Calculated properties

σ-Ta2Al in P42/mnm, (001) surface, ending in Ta6Al5 over 4 Ta and, on the other side, ending in 4 Ta over Ta6Al5 / DFT-r2SCAN / mean surface energy 2.55 J/m² / mean tensile surface stress averaged over directions 2.1 N/m
baddeleyite (ZrO2), complex of a C-on-O substitution and a Ti-on-Zr substitution (C_O–Ti_Zr) / DFT-r2SCAN / transition level above valence band (+4/+2) 1.74 eV / transition level above valence band (+2/-2) 2.41 eV
stannite Cu2CdSiTe4 in I-42m, (110) surface, ending in half a plane of Cu over Te, from the bulk band edges / DFT-HSE06 / ionization potential 5.4 eV
Al2GaN3 in Cm, #8, Mg-on-Ga substitution (Mg_Ga), 2a site at (0.33, 0, 0.66) / r²SCAN with HSE06 band edges (remark: further charges may be stable) / unpaired electrons (charge 0) 1 / unpaired electrons (charge -1) 0.00
UNa2O4 in Pbam, #55, (110)-oriented surface, Na termination above O, from the bulk band edges / DFT-HSE06 / electron affinity 2.0 eV
ZnDy2S4 in Pnma, #62, S-on-Zn antisite (S_Zn) / r²SCAN with HSE06 band edges (remark: 4f levels left out) / transition level above valence band (+2/+1) 0.74 eV / transition level below conduction band (+2/+1) 2.58 eV / transition level above valence band (+1/0) 0.95 eV / transition level below conduction band (+1/0) 2.37 eV / transition level above valence band (0/-1) 1.21 eV / transition level below conduction band (0/-1) 2.11 eV
CaCN2 in R-3m, #166, La-on-Ca substitution (La_Ca), optimal growth conditions for forming the defect / r²SCAN with HSE06 band edges (remark: further charges may be stable) / formation energy with Fermi level in mid gap 0.05 eV
FePS in P21/c, #14, (100)-oriented surface, S termination above Fe, from the bulk band edges / DFT-r2SCAN / electron affinity 5.2 eV
MnCuSr2O3S in P4/nmm, #129 / DFT-r2SCAN / net moment 0.5 μB per atom
SnBeCu2Se4 in I-4, #82, vanadium-on-Sn substitution / r²SCAN with HSE06 band edges / unpaired electrons (charge +1) 0.00 / unpaired electrons (charge 0) 1 / unpaired electrons (charge -1) 2
α-Ta2C, dilute solid solution of chromium / DFT-r2SCAN (remark: it replaces Ta; with a chemical potential of -0.64 eV for the replaced atom) / heat of solution from its element 1.00 eV
NbMgF6 in C2/m, #12, (100)-oriented surface, a half-occupied layer of F termination above 2 F and MgNb / DFT-r2SCAN / filled surface states above valence top 0.43 eV / tensile surface stress averaged over directions 0.4 N/m
Bi2SnTe4 in R-3m, (10-17) surface, ending in Te over Bi2SnTe2 / r²SCAN+rVV10 / calculated gap at face 0.70 eV
K2AgAs3Se6 in P21/c, interstitial Se / r²SCAN+rVV10 with HSE06 band edges (remark: further charges may be stable) / emission width at 300 K (hole capture at charge -2) 0.37 eV
Mn5Sr5O13 in P4/m, #83, neutral Sr-site vacancy (V_Sr), 1a site (0, 0, 0), Sr-rich conditions / r²SCAN+U / defect formation energy 8.1 eV
ZnBa2TeO6 in Fm-3m, #225, (110)-oriented surface, 2 O termination above Ba2ZnTeO2, from the bulk band edges / DFT-r2SCAN / ionization potential 6.6 eV